formula; space group; method; magnetic moment [μ_B/atom]
CaCoGe₂Mn; I4̄m2; LDA; 0.41